LDA gives KNaCdTe2 [I-4m2] a minimum optical phonon frequency ω_min at the Γ point (imaginary modes negative) of 57.87 cm-1.
HISS gives phi-AgIn2 [I4/mcm] (-4.5% biaxial strain in the (110) plane) a minimum optical phonon frequency ω_min at the Γ point (imaginary modes negative) of 44.51 cm-1.
HISS predicts that BaInGeH [P3m1] (on the lattice of SrInGeH) has a minimum optical phonon frequency ω_min at the Γ point (imaginary modes negative) of 103.5 cm-1.
PET-MAD-S 1.6+D3(BJ) (machine-learned potential) predicts that LaFBr2 [P63/mmc] (-1.5% uniaxial strain along [11-20]) has a minimum optical phonon frequency ω_min at the Γ point (imaginary modes negative) of 19.04 cm-1.
r²SCAN gives GaAl3N3As [P3m1] (-2.4% biaxial strain in the (0001) plane) a minimum optical phonon frequency ω_min at the Γ point (imaginary modes negative) of 63.78 cm-1.
WC predicts that TcAgF6 [R-3] has a minimum optical phonon frequency ω_min at the Γ point (imaginary modes negative) of 94.15 cm-1.
PBEsol predicts that InGaB2N4 [Amm2] (+2.4% uniaxial strain along [010]) has a minimum optical phonon frequency ω_min at the Γ point (imaginary modes negative) of 110.2 cm-1, an average high-frequency dielectric constant of 6.420 and an orientationally averaged refractive index in the long-wavelength limit of 2.534.
r²SCAN gives Pb3SnS4 [C2/m] (-0.75% biaxial strain in the (001) plane) a minimum optical phonon frequency ω_min at the Γ point (imaginary modes negative) of -46.31 cm-1.
PET-OMAD-S (machine-learned potential) gives In4AlSb5 [I-4m2] a minimum optical phonon frequency ω_min at the Γ point (imaginary modes negative) of 36.16 cm-1.
HSE06 predicts that MgAs2O6 [C2/m] has a minimum optical phonon frequency ω_min at the Γ point (imaginary modes negative) of 41.71 cm-1.
PBEsol gives Cd2Zn3O5 [R3m] a minimum optical phonon frequency ω_min at the Γ point (imaginary modes negative) of 27.67 cm-1, an average κ_L at 300 K of 6.506 W/(m·K), a lattice contribution to the thermal conductivity normal to the c axis at 300 K of 8.364 W/(m·K) and a κ_l,avg (300 K, no isotope scattering) of 6.742 W/(m·K).
PET-OMat-S (machine-learned potential) predicts that Cu3Au-type Mn3Ge has a minimum optical phonon frequency ω_min at the Γ point (imaginary modes negative) of 199.9 cm-1.
r²SCAN gives Ba2CuAgCd2S5 [Cm] a minimum optical phonon frequency ω_min at the Γ point (imaginary modes negative) of 44.74 cm-1.
HSE06 predicts that Pt3Ga [Pm-3m] (on the lattice of Pt3Pb) has a minimum optical phonon frequency ω_min at the Γ point (imaginary modes negative) of 37.83 cm-1.
MACE-MPA-0 (machine-learned potential) gives Zr2Cd [P63/mmc] a minimum optical phonon frequency ω_min at the Γ point (imaginary modes negative) of 45.01 cm-1.
HSEsol gives MgCdS2 [P4/mmm] a minimum optical phonon frequency ω_min at the Γ point (imaginary modes negative) of 82.52 cm-1.